Simulation summary

r²SCAN predicts that PdPt₃Te₄ (space group C2/m) has an electronic density of states near the Fermi level (within about 0.2 eV) of 0.518 states/eV per atom.

PET-OMat-S (machine-learned potential) gives Ba2AgP (space group R3m) an enthalpy of formation of -0.67 eV/atom.